Simulation summary

Formula & System & Method & Remark & Average back-bond ICOHP to W before surface modification (bonds that stay intact, surface W that receives 3 added F) [eV] & Average back-bond ICOHP to W after surface modification (unbroken bonds, surface W with 3 added F) [eV] \\
\hline
F/W(100) with 20.0 F atoms nm⁻² adsorbed on the originally clean surface & 0.80 nm² cell & r2SCAN+rVV10 & a rebuilt layer, which a real surface needn't reach; from a provisional projection; r2SCAN+rVV10's magnetism here may be an artefact & -2.54 & -2.08 \\